First-principles data

r²SCAN+rVV10 with HSE06 band edges predicts that Fm-3m Co2FeAl(100) on Pmc21 InGaN2(100) [wurtzite (11-20)] (remark: this method failed a lab check: a barrier's change between two metals on one substrate) has a Schottky barrier to the conduction band of -0.17 eV and a Schottky barrier to the valence band of 1.76 eV.
r²SCAN with hybrid band edges gives amorphous Hf0.6Al0.4O1.8 on GaN (remark: a learned potential made the glass; this method failed a lab check: barrier for electrons) a CBM of Hf0.6Al0.4O1.8 relative to GaN of 2.281 eV.
r²SCAN with hybrid band edges predicts that amorphous Ta2Ti2O9 on monolayer MoS2 (remark: a learned potential made the glass; this method failed its lab check) has a CBM of Ta2Ti2O9 relative to MoS2 of 0.649 eV and a VBM of MoS2 relative to Ta2Ti2O9 of 2.414 eV.
r²SCAN+rVV10 with HSE06 band edges predicts that the Pb(110)–single-layer α-In2Se3 (octahedral In down) interface (remark: this method failed a lab check: a barrier's change between two contacts, against spectra) has a Schottky barrier to the conduction band of -0.488 eV and a Schottky barrier to the valence band of 2.026 eV.
r²SCAN+rVV10 with HSE06 band edges predicts that the D88 Ti5Si3(10-10)/triclinic HfZrO4(001) [baddeleyite (001)] interface (remark: this method failed a lab check: a barrier's change between two metals on one substrate) has a Schottky barrier to the conduction band of 0.80 eV and a Schottky barrier to the valence band of 4.57 eV.
r²SCAN+rVV10 with HSE06 band edges gives Pm-3n Nb3Ge(110) on P-4m2 HgCdTe2(112) [zincblende (110)] (remark: this method failed a lab check: a barrier's change between two metals on one substrate) a Schottky barrier to the conduction band of -0.29 eV and a Schottky barrier to the valence band of 0.72 eV.
r²SCAN+rVV10 with HSE06 band edges gives the Ta2Se–single-layer h-BN interface a Schottky barrier to the conduction band of 2.645 eV and a Schottky barrier to the valence band of 2.975 eV.
r²SCAN+rVV10 with HSE06 band edges gives the monoclinic TiO(20-1)/hexagonal ScAl3C3(0001) interface (remark: this method failed a lab check: a barrier's change between two metals on one substrate) a Schottky barrier to the conduction band of 0.62 eV and a Schottky barrier to the valence band of 0.11 eV.
r²SCAN+rVV10 with HSE06 band edges predicts that the hexagonal Cr2AlC(10-10)/orthorhombic Zn2SnO4(100) [spinel (110)] interface (remark: this method failed a lab check: a barrier's change between two metals on one substrate) has a Schottky barrier to the conduction band of 0.21 eV and a Schottky barrier to the valence band of 2.61 eV.
r²SCAN with HSE06 band edges predicts that a TaSn2/InGaP2(001) stack (remark: this method failed its lab check) has a Schottky barrier to the conduction band of 0.95 eV and a Schottky barrier to the valence band of 0.79 eV.
r²SCAN+rVV10 with HSE06 band edges gives monolayer PtSe2 on TaSe2 (remark: this method failed a lab check: a barrier's change between two contacts, against spectra) a Schottky barrier to the conduction band of 1.26 eV and a Schottky barrier to the valence band of 0.482 eV.
r²SCAN+rVV10 with HSE06 band edges gives the C49 ZrSi2(021)/rhombohedral BiFeO3(11-20) interface (remark: this method failed a lab check: a barrier's change between two metals on one substrate) a Schottky barrier to the conduction band of 0.87 eV and a Schottky barrier to the valence band of 2.51 eV.
r²SCAN with HSE06 band edges predicts that a PdSb/GaAs(001) stack (remark: this method failed its lab check) has a Schottky barrier to the conduction band of 0.78 eV and a Schottky barrier to the valence band of 0.45 eV.
r²SCAN+rVV10 with HSE06 band edges gives the antifluorite Ir2P(100)/cubic ZnTe(100) interface (remark: this method failed a lab check: a barrier's change between two metals on one substrate) a Schottky barrier to the conduction band of 1.83 eV and a Schottky barrier to the valence band of 0.21 eV.
r²SCAN with HSE06 band edges gives TaNi2Ga on CdS(10-10) (remark: this method failed its lab check) a Schottky barrier to the conduction band of 0.59 eV and a Schottky barrier to the valence band of 1.58 eV.
r²SCAN+rVV10 with HSE06 band edges gives Immm Ti3B4(001) on I-42d ZnSnAs2(101) (remark: this method failed a lab check: a barrier's change between two metals on one substrate) a Schottky barrier to the conduction band of 0.20 eV and a Schottky barrier to the valence band of 0.44 eV.
r²SCAN+rVV10 with HSE06 band edges gives the cubic Fe(110)/rhombohedral KDyS2(10-14) interface (remark: this method failed a lab check: a barrier's change between two metals on one substrate; 4f levels left out) a Schottky barrier to the conduction band of 0.64 eV and a Schottky barrier to the valence band of 2.52 eV.
r²SCAN+rVV10 with HSE06 band edges predicts that the hexagonal Be(0001)/rhombohedral IrF3(0001) interface (remark: this method failed a lab check: a barrier's change between two metals on one substrate) has a Schottky barrier to the conduction band of 0.78 eV and a Schottky barrier to the valence band of 2.45 eV.
r²SCAN with HSE06 band edges gives a ZrPt3/c-BN(001) stack (remark: this method failed its lab check) a Schottky barrier to the conduction band of 3.76 eV and a Schottky barrier to the valence band of 2.02 eV.
r²SCAN+rVV10 with HSE06 band edges gives the Pb(100)–single-layer WS2 interface (remark: this method failed a lab check: a barrier's change between two contacts, against spectra) a Schottky barrier to the conduction band of 0.465 eV and a Schottky barrier to the valence band of 1.602 eV.
r²SCAN with HSE06 band edges predicts that a PdCoO2/β-Ga2O3(100) stack (remark: this method failed its lab check) has a Schottky barrier to the conduction band of 3.10 eV and a Schottky barrier to the valence band of 1.09 eV. Measurements on PdCoO2 on Ga2O3 (β) find a Schottky barrier for electrons of 1.8 eV (single crystal, (-201) face, approximate, polar interface).
HSE06 gives B_Si substitutional impurity at the CoSi2(001)∥Si(001) interface, sevenfold-coordinated variant (1.69×10¹⁴ per cm²) (remark: another sort of site lies lower; an idealized interface; the same calculation in r2SCAN failed its lab check) a Φ_Bn of 0.97 eV and a Schottky barrier height to p-type material, φ_Bp of 0.18 eV.
r²SCAN with HSE06 band edges gives a VB2/AlGaN2(0001) stack (remark: this method failed its lab check) a Schottky barrier to the conduction band of 2.10 eV and a Schottky barrier to the valence band of 2.09 eV.
r²SCAN+rVV10 with HSE06 band edges gives monolayer phosphorene on Cu(111) (remark: this method failed a lab check: a barrier's change between two contacts, against spectra) a Schottky barrier to the conduction band of 0.443 eV and a Schottky barrier to the valence band of 1.074 eV.